DFT results

[Boltzmann transport at a constant relaxation time (r²SCAN's bands fitted to HSE06's, with spin-orbit coupling)] P4Se3 in R3m, temperature: 600, bands: hse06, doping: 21: CRTA Seebeck coefficient α at an n-type doping level of 10²¹ cm⁻³ and 600 K = -63 μV K⁻¹, electron transport effective mass at 600 K and a carrier density of 10²¹ cm⁻³ = 1.40 m0, Fermi surface complexity factor at an electron concentration of 10²¹ cm⁻³ and 600 K = 0.7, power factor S²σ at optimal electron doping at 600 K for a relaxation time of 10 fs = 12.6 μW/(cm K²), n-type PF_max (best axis, 600 K, τ = 10 fs) = 14.4 μW/(cm K²), ratio of the maximum n-type power factor along the best axis to the worst-axis power factor at the same carrier concentration and 600 K = 1.6